| formula | space group | theory | theoretical band gap [eV] | observed |
|---|---|---|---|---|
| beta-silicon nitride | P6_3/m, #176 | LDA | 4.15 | Si3N4 (amorphous): band gap 5.0 eV (stoichiometric) |